r2SCAN+rVV10 predicts that the band of the C-C stretch of CH2 bonded to C and Ru (mixed with the C-C stretch of CH3 bonded to C; the lower in wavenumber of 2 such; one mode per cell) at the reacting site after the step Ru(dmbd)(CO)3 → Ru(dmbd)(CO)2* + CO (dmbd = 2,3-dimethylbutadiene) on OH-terminated α-Al2O3(0001) with 15.3 bridging OH nm⁻² (supercell cross-section 1.4 nm²) (remark: the product may have lower forms) has a mean bond distance of the stretching bonds of 1.437 Å, a longitudinal Cartesian force constant between the bonded atoms of 27.0 eV/Å² and a share of the assigned vibration in the band of 46 %.
r2SCAN+rVV10 predicts that the band of the Mo-C stretch of CH3 bonded to In and Mo (one mode per cell) at the reacting site after the step InMe3 → InMe2* + Me* on clean Mo(110) (supercell cross-section 1.1 nm²) (remark: the product may have lower forms) has a mean bond distance of the stretching bonds of 2.236 Å, a longitudinal Cartesian force constant between the bonded atoms of 5.5 eV/Å² and a share of the assigned vibration in the band of 77 %.
r2SCAN+rVV10 predicts that the band of the O-H stretch of OH bonded to Ga and In (2 modes per cell) at the reacting site before the step O-H* + O-AlCl2* → (O)2AlCl* + HCl (earlier: AlCl3 monomer binds at O-H and loses Cl as HCl) on amorphous InGaZnO4 surface with 6.9 OH groups per nm² (supercell cross-section 1.2 nm²) (remark: one small patch, and a learned potential made the glass; other bonds also changed, which the equation doesn't show) has a mean bond distance of the stretching bonds of 0.965 Å and a longitudinal Cartesian force constant between the bonded atoms of 48.5 eV/Å².
PBEsol gives the band of the O-H stretch of OH bonded to Si (one mode per cell) at the reacting site after the step O-HfCl3* + H → O-HfCl2* + HCl (earlier: HfCl4 binds at O-H and loses Cl as HCl) on SiO2(101) (α-cristobalite, 4.9 single silanols/nm²) (supercell cross-section 1.6 nm²) (remark: the product may have lower forms) a mean bond distance of the stretching bonds of 0.972 Å.
PBEsol gives the band of the Si-O stretch of OH bonded to Si (mixed with the bend of OH bonded to Si; one mode per cell) at the reacting site after the step O-H* + HfCl4 → O-HfCl3* + HCl on Si(100)-(2×1):H,OH (one of each per dimer, OH at the same end of every dimer in a row) (supercell cross-section 1.2 nm²) (remark: the product may have lower forms) a mean bond distance of the stretching bonds of 1.678 Å.
rev-vdW-DF2 gives the band of the antisymmetric N-C stretch of CH3 bonded to N (mixed with the rock of CH3 bonded to N; the lower in wavenumber of 2 such; one mode per cell) at the reacting site after the step N-H* + Hf(NMe2)4 → N-Hf(NMe2)3* + HNMe2 on a-Si3N4 with NH2 and NH surface densities of 4.3 and 4.3 nm⁻² (supercell cross-section 1.2 nm²) (remark: one small patch, and a learned potential made the glass; the product may have lower forms) a mean bond distance of the stretching bonds of 1.484 Å.
r2SCAN+rVV10 predicts that the band of the symmetric Hf-O stretch of O bonded to two Hf and Mo (mixed with the antisymmetric Mo-F stretch of F bonded to Hf and Mo; Hf-O stretch of OH bonded to two Hf; one mode per cell) at the reacting site before the step O-MoF5* + H2O → O-MoF4(OH)* + HF (earlier: MoF6 binds at O-H and loses F as HF) on hydroxylated (-111) surface of monoclinic HfO2 with 2.3 terminal OH/nm² and 2.3 bridging OH/nm² (supercell cross-section 1.3 nm²) (remark: other bonds also changed, which the equation doesn't show) has a mean bond distance of the stretching bonds of 2.164 Å and a longitudinal Cartesian force constant between the bonded atoms of 4.2 eV/Å².
r2SCAN+rVV10 gives the band of the La-O stretch of O bonded to Hf and three La (the higher in wavenumber of 2 such; one mode per cell) at the reacting site after the step O-H* + O-HfCl3* → (O)2HfCl2* + HCl (earlier: HfCl4 binds at O-H and loses Cl as HCl) on hydroxylated (0001) face of La2O3 in the hexagonal phase with an areal density of 10.0 OH per nm² (supercell cross-section 1.2 nm²) (remark: one of several forms of this termination; the product may have lower forms) a mean bond distance of the stretching bonds of 2.539 Å and a longitudinal Cartesian force constant between the bonded atoms of 1.1 eV/Å².
r2SCAN+rVV10 gives the band of the free S-H stretch of hydrogen-bonded SH2 bonded to Zn (one mode per cell) at the reacting site before the step S-H* + HfCl4 → S-HfCl3* + HCl on (110) face of zinc-blende ZnS covered with one H2S per outermost zinc atom, with one in three molecules dissociated into SH and H (supercell cross-section 1.2 nm²) a mean bond distance of the stretching bonds of 1.346 Å and a longitudinal Cartesian force constant between the bonded atoms of 24.6 eV/Å².
PBEsol predicts that the band of the C-H stretch of CH bonded to two C and W (the 2nd highest in wavenumber of 3 such; one mode per cell) at the reacting site after the step aniline → NHPh* + H* (aniline dissociates at a bond to H) on clean W(110) (supercell cross-section 1.1 nm²) (remark: the product may have lower forms) has a mean bond distance of the stretching bonds of 1.097 Å.
rev-vdW-DF2 predicts that the band of the antisymmetric Ti-N stretch of N bonded to two C, Ru and Ti (mixed with the skeletal bend at N bonded to two C, Ru and Ti; one mode per cell) at the reacting site after the step Ti(NMe2)4 → Ti(NMe2)3* + NMe2* on bare Ru(0001) (1.0 nm² cell) (remark: the product may have lower forms) has a mean bond distance of the stretching bonds of 2.044 Å.
r2SCAN+rVV10 predicts that the band of the Ge-P stretch of PH2 bonded to Ge (one mode per cell) at the reacting site after the step PH3(g) → PH2* + H* (at two bonded surface atoms (bare Ge and bare Ge)) on otherwise H-covered Ge(110) (1.4 nm² cell) (remark: the product may have lower forms) has a mean bond distance of the stretching bonds of 2.344 Å and a longitudinal Cartesian force constant between the bonded atoms of 8.1 eV/Å².